DFT results

orthorhombic GaZr3C (space group Cmcm) was studied in DFT-HSE06, where its DOS near EF (about ±0.2 eV) equals 0.475 states/eV per atom.